With r²SCAN+rVV10, we obtain for a surface Ge atom (bonded to 3 Ge, and to C of the adsorbate; 0.6 Å below the adsorbate-free surface's top heavy atom; one of 2 alike) beside intact adsorbed Ru(EtCp)2 on bare Ge(100) slab with p(2×2) dimer buckling (coverage 0.78 per nm²) (remark: partly dissociated, with a bond stretched by over 18%) a shortest bond length Ge-Ge of 2.43 Å, a longest bond length Ge-Ge of 2.59 Å and a bond length Ge-C (to the adsorbate) of 2.34 Å.